Simulation summary

Q: What does BLYP give for HfO8Ti2V (Pm)?
A: The largest spin moment on one atom is 0.890 μB.